crystal	method	remark	result
H-elimination step cyclo[CH(O)CHCHCHCHCH]* → cyclo[CCHCH(O)CHCHCH]* + H* on an Ru(10-15) slab	r²SCAN+rVV10//rev-vdW-DF2	the same calculation in rev-vdW-DF2 missed its lab check	activation barrier relative to the adsorbed reactant 0.62 eV
decomposition CH2CH* → CH2C* + H* over Ni-terminated δ-Ni2Si(100), indexed with b < a < c	optB88-vdW//rev-vdW-DF2	the same calculation in rev-vdW-DF2 missed its lab check	activation barrier relative to the adsorbed reactant 1.01 eV
reaction Mo(Cp)* → Mo* + (Cp)* on Mo(111)	rev-vdW-DF2	this method missed its lab check; DFT didn't follow the whole path	activation barrier relative to the adsorbed reactant 1.16 eV
*MoBr2 → *MoBr + *Br on Mo3Si(110) (Si-terminated)	optB88-vdW//rev-vdW-DF2	the same calculation in rev-vdW-DF2 missed its lab check	activation barrier relative to the adsorbed reactant 0.37 eV
formation of Mo(H2O)N* from Mo(NH)(OH)* on the Mo/N-terminated (001) surface of β-Mo2N	RPBE//rev-vdW-DF2	-	activation barrier relative to the adsorbed reactant 2.03 eV
the reaction MoOCl2* → MoCl2* + O* on Si-terminated hexagonal MoSi2(10-11)	optB88-vdW//rev-vdW-DF2	the same calculation in rev-vdW-DF2 missed its lab check	activation barrier relative to the adsorbed reactant 1.24 eV
surface dissociation step Al(CH3)2F* + * → Al(CH3)2* + F* on Al/Co-terminated CoAl(110)	RPBE//rev-vdW-DF2	-	activation barrier relative to the adsorbed reactant 0.55 eV; Ea,app (from the gas-phase reactant) 0.08 eV
reaction C6H6* → cyclo[CCHCHCHCHCH]* + H* on Si-terminated TiSi(210) (axes b < c < a)	rev-vdW-DF2	this method missed its lab check	activation barrier relative to the adsorbed reactant 1.19 eV; Ea,app (from the gas-phase reactant) 0.54 eV